Computed values

Formula & Space group & expt. & Functional & Remark & Largest spin moment on one atom [μB] \\
\hline
KCoO2 & P4/nmm & - & HISS & not the ground state & 2.972 \\
ilmenite-type NiMnO3 & R-3 & ordered moment = 2.2 μB (for Mn, neutron diffraction) & HSE & - & 2.699 \\